Computed values

Within DFT-PBEsol, AgAsO2 [C2] (ε_[001] = +1.5%, uniaxial) (remark: without LO-TO splitting) is found to have a highest optical phonon frequency at Γ of 734 cm-1.